First-principles data

Within r²SCAN, Ti$_3$Mn$_2$Hg (P4/mmm, no. 123) is found to have a B$_0$ of 90 GPa.

Within r²SCAN, ScTi$_9$N$_9$ (P$\bar{1}$, no. 2) is found to have a B$_0$ of 259 GPa.

Within r2SCAN+rVV10, rock-salt zirconium(IV) carbide (Fm$\bar{3}$m, no. 225) is found to have a B$_0$ of 234 GPa. In experiments on it, the bulk modulus is 227.9 GPa (NaCl type).

Ir5Pt (P4/mmm) was studied in r²SCAN, where its B$_0$ equals 356 GPa.

Within r2SCAN+rVV10, ZnHfN$_2$ (P3m1, no. 156) is found to have a B$_0$ of 205 GPa.

Within r²SCAN, K$_2$Pd$_4$P$_3$ (I$\bar{4}$m2, no. 119) is found to have a B$_0$ of 83 GPa.

NaNiIO$_6$ (P312, no. 149) was studied in r²SCAN, where its B$_0$ equals 70 GPa.

Within r²SCAN, η-Ti$_3$NiAl$_2$O is found to have a B$_0$ of 170 GPa.